Within HSE06 on r2SCAN geometries, an In atom (with a share of the trapped electrons; neighbours O at 2.14, 2.32, 2.46 and 2.47 Å; nearest metal Zn at 3.04 Å; 2.65 Å from the defect) at interstitial H (charge -1; as a hydroxyl; nearest metals Zn at 2.3 Å, Zn at 2.5 Å, Zn at 2.6 Å, In at 2.7 Å and Ga at 3.3 Å) in amorphous InGaZnO4 (remark: such values missed their lab check, which had only other elements; a learned potential made the glass; it may ionize in a larger cell; metals trap two of the electrons, and in HSE06 such forms are almost never as stable as charge +1) is found to have a ¹¹⁵In quadrupolar coupling constant C_Q of -436 MHz and an asymmetry ηQ of the quadrupole coupling tensor of 0.55.